compound	case	functional	remark	result
cubic Y2O3	pair made of fluorine replacing oxygen and hafnium replacing yttrium, charge -1, spin 1/2, on the Y site with 6 O at a mean 2.28 Å, about C1 symmetry, nucleus: Y with 5 O at 2.22 to 2.36 Å and 1 F at 2.32 Å, with the most spin	PBEsol on HSE06 geometries	hardly checked against measurements for such a metal; the orbital term is left out, and may be large; the isotropic part lacks core polarization	isotropic HFCC of ⁸⁹Y -54.9 MHz; A_dip(⁸⁹Y) (A∥ = A_iso + 2A_dip) -2.81 MHz
S on Si's site near the interface of SiO2 on Si(001) (model 3)	3.7 Å from interface 1 on the Si side	TASK	one site in one model; shallow levels aren't counted	ground-state charge state in the p-type limit (EF at the Si VBM) 1 e; stable charge state at the Si CBM 0.00 e